DFT results

[GGA-PBEsol] Ca3YAl8 (P3m1): bulk resistivity at room temperature = 25 μΩ cm
[MS1] Sr4N2HBr (R-3m): average electron effective mass = 0.82 mₑ
[r²SCAN+rVV10] 2H-VS2 (P63/mmc): calculated energy band gap = 0.0 eV
[GGA-PBEsol] AlYSc4N6 (Amm2): enthalpy of formation = -1.8 eV/atom